[DFT-r2SCAN] Ni4B3 in #15 (remark: doubtful: it includes the strain energy of another functional's geometry): energy of formation = -0.28 eV per atom [experiment: Ni4B3 (orthorhombic, Pnma): formation enthalpy -179.1 kJ/mol, or -0.2652 eV/atom (298 K)]
[DFT (LDA)] Sc4O3S3 in #10 (remark: doubtful: it includes the strain energy of another functional's geometry): energy of formation = -2.69 eV per atom
[SevenNet-0+D3(BJ) (machine-learned potential)] ScYO3 in C2/m: energy of formation = -3.57 eV per atom
[rev-vdW-DF2] TiTaSeTe3 in P3m1: energy of formation = -0.57 eV per atom
[DFT-r2SCAN] LiNa3O2 in #224: energy of formation = -1.47 eV per atom
[DFT-PBE] Mg2CdWTe6 in Fm-3m (remark: doubtful: it includes the strain energy of another functional's geometry): energy of formation = 0.40 eV per atom
[DFT-r2SCAN] CdZr2 in #139 (remark: doubtful: it includes the strain energy of another functional's geometry): energy of formation = -0.13 eV per atom
[PW91] Cr2Hf4CN in #164 (remark: doubtful: it includes the strain energy of another functional's geometry): energy of formation = -0.44 eV per atom